Calculated properties

Calculations on Ta2MnPd9 (No. 139) (-1.2% uniaxial strain along [100]) with r²SCAN+rVV10 (remark: not the ground state) yield a density of states within about 0.4 eV of the Fermi level of 0.480 states/eV per atom, a spin polarisation near the Fermi level of 6.79 % and a largest spin moment on one atom of 4.416 μB.

With DFT (r2SCAN), we obtain for TaCo6Ti5 (No. 65) (at 5 GPa) a density of states within about 0.4 eV of the Fermi level of 0.646 states/eV per atom, a spin polarisation near the Fermi level of 68.11 % and a largest spin moment on one atom of 1.313 μB.